Computed values

monoclinic Mn<sub>2</sub>VO<sub>5</sub> (C2/c, No. 15)
functional: r²SCAN+rVV10
V/N: 12 Å3/atom